Calculated properties

Q: What does LDA give for Ir₂RuNb (P4/mmm)?
A: The density of states within about 0.4 eV of the Fermi level is 0.698 states/eV per atom.

Q: What does revTPSS give for a Mn dopant on a Si site in Ru₂Si (Pnma) (site fraction 1/8)?
A: The density of states within about 0.4 eV of the Fermi level is 0.757 states/eV per atom.

Task: estimate the r²SCAN result for Ba2TiRuO6 (P4/mmm).
Answer: density of states within about 0.4 eV of the Fermi level 0.171 states/eV per atom, spin polarisation near the Fermi level -51.64 % and largest spin moment on one atom 1.229 μB

Q: What does r²SCAN+rVV10 give for a Bi dopant on a Mn site in AlMn (Pm3̄m) (site fraction 1/16)?
A: The density of states within about 0.4 eV of the Fermi level is 0.525 states/eV per atom, the spin polarisation near the Fermi level is -43.96 % and the largest spin moment on one atom is 3.497 μB.

Task: estimate the HSE06 result for a Pd dopant on a Co site in CoHfSi (Pnma) (site fraction 1/8).
Answer: density of states within about 0.4 eV of the Fermi level 0.444 states/eV per atom

Task: estimate the LDA result for Y2Sc2O (P4/mmm).
Answer: density of states within about 0.4 eV of the Fermi level 1.155 states/eV per atom

Task: estimate the r²SCAN+SOC result for AlPtMo₅Ti (Pmm2).
Answer: density of states within about 0.4 eV of the Fermi level 0.901 states/eV per atom

Q: What does PBEsol give for AlTi₂C (R3̄m)?
A: The density of states within about 0.4 eV of the Fermi level is 0.441 states/eV per atom.

Task: estimate the r²SCAN result for Ni₄ZrSc₂Si₄ (Immm).
Answer: density of states within about 0.4 eV of the Fermi level 0.488 states/eV per atom

Task: estimate the mBEEF result for IrFe₃ (P4/mmm).
Answer: density of states within about 0.4 eV of the Fermi level 0.547 states/eV per atom, spin polarisation near the Fermi level -30.10 % and largest spin moment on one atom 2.983 μB

Q: What does PBEsol give for Ti substituting for V (site 3 of 3) in Hf2Ta2V3C7 (R3m) (16.7% Ti)?
A: The density of states within about 0.4 eV of the Fermi level is 0.351 states/eV per atom.

Task: estimate the HSE06 result for a neutral Nb vacancy (site 2 of 2) in Nb₃Ti₂CN₄ (P6̄m2) (simulation box of 40 atoms).
Answer: density of states within about 0.4 eV of the Fermi level 0.291 states/eV per atom

Q: What does r²SCAN give for ZnAuHf₄C₂ (P6̄m2)?
A: The density of states within about 0.4 eV of the Fermi level is 0.545 states/eV per atom.

Q: What does PBEsol give for InNb₂ (I4/mmm)?
A: The density of states within about 0.4 eV of the Fermi level is 0.894 states/eV per atom.

Q: What does HSE06 give for a vanadium dopant on a Mo site (next to 6 Mo and 2 Nb) in Mo₈W₃Nb (Cmmm) (x_V = 4.17%) (remark: doubtful)?
A: The density of states within about 0.4 eV of the Fermi level is 0.390 states/eV per atom.

Q: What does HSEsol give for a Ga dopant on a Zn site in ZnRuTi₂ (P4/mmm) (site fraction 1/8)?
A: The density of states within about 0.4 eV of the Fermi level is 0.299 states/eV per atom.

Task: estimate the LDA result for a Sn dopant on a Mg site (site 2 of 3) in InMg₇ (P6̄m2) (x_Sn = 1.59%).
Answer: density of states within about 0.4 eV of the Fermi level 0.423 states/eV per atom

Q: What does mBEEF give for TiZr₂Hf₂N₅ (I4mm)?
A: The density of states within about 0.4 eV of the Fermi level is 0.357 states/eV per atom.

Q: What does r²SCAN+SOC give for a neutral C interstitial in Ta2VMoC2 (P3m1) (24-atom cell)?
A: The density of states within about 0.4 eV of the Fermi level is 0.412 states/eV per atom.

Task: estimate the r²SCAN result for a neutral Mg vacancy (site 1 of 3) in FeVMg₆O₈ (P4/mmm) (simulation box of 32 atoms) (remark: doubtful: the cells may differ in a second way, such as a distortion that only some of them made, so their differences needn't come from the stated change).
Answer: density of states within about 0.4 eV of the Fermi level 0.256 states/eV per atom, spin polarisation near the Fermi level 30.18 %, net spin moment of the cell 13.2 μB and largest spin moment on one atom 3.655 μB

Task: estimate the PBEsol result for a Hg dopant on an Au site (site 1 of 2) in AgAu₃La₂ (Fmmm) (site fraction 1/18).
Answer: density of states within about 0.4 eV of the Fermi level 0.729 states/eV per atom

Q: What does BEEF-vdW give for Zn substituting for Al (site 3 of 3) in SrAl12 (C2/m) (1 in 24)?
A: The density of states within about 0.4 eV of the Fermi level is 0.415 states/eV per atom.

Q: What does r²SCAN+SOC give for a neutral Ag-on-In antisite defect (4-fold site) in AlIn₃Ag₄Sr₂ (P4̄m2) (simulation box of 30 atoms)?
A: The density of states within about 0.4 eV of the Fermi level is 0.469 states/eV per atom.

Q: What does MS0 give for HfTi₃CN₃ (Amm2)?
A: The density of states within about 0.4 eV of the Fermi level is 0.339 states/eV per atom.

Task: estimate the r²SCAN+rVV10 result for a neutral interstitial N atom in In₆SrBa₄ (P6̄m2) (simulation box of 33 atoms).
Answer: density of states within about 0.4 eV of the Fermi level 0.596 states/eV per atom

Q: What does PBEsol give for Ta₂Ti₃ZrGe₄ (Amm2)?
A: The density of states within about 0.4 eV of the Fermi level is 0.499 states/eV per atom, the shear modulus (Hill average) is 98.21 GPa, the Young's modulus (Hill average) is 245.2 GPa, the highest zone-centre vibration of the computed cell is 321.6 cm⁻¹, the energy of mixing from Ti2TaGe2 and Zr2TaGe2 in the P4/mbm structure is 18.45 meV/atom and the Poisson's ratio (Hill average) is 0.248.

Q: What does HSE06 give for Hf2W10Mo9C21 (P3) (middle pair)?
A: The density of states within about 0.4 eV of the Fermi level is 0.237 states/eV per atom.

Q: What does HSE06 give for Mn substituting for Cu in Au3Cu (Pm-3m) (25% Mn)?
A: The density of states within about 0.4 eV of the Fermi level is 0.245 states/eV per atom, the spin polarisation near the Fermi level is -7.08 %, the net spin moment of the cell is 4.831 μB and the largest spin moment on one atom is 4.615 μB.

Q: What does vdW-DF2 give for WMoTa₂Se₈ (Pm)?
A: The density of states within about 0.4 eV of the Fermi level is 0.386 states/eV per atom.

Q: What does LDA give for a Sn dopant on a vanadium site in 1T-VSe₂ (P3̄m1) (site fraction 1/9) (remark: not the ground state; doubtful)?
A: The density of states within about 0.4 eV of the Fermi level is 0.686 states/eV per atom.

Task: estimate the optPBE-vdW result for B substituting for C (site 4 of 6) in Zr2Ta2AlC3 (P3m1) (1 in 24).
Answer: density of states within about 0.4 eV of the Fermi level 0.324 states/eV per atom

Task: estimate the r²SCAN result for ZrTaIr2 (P4/mmm).
Answer: density of states within about 0.4 eV of the Fermi level 0.671 states/eV per atom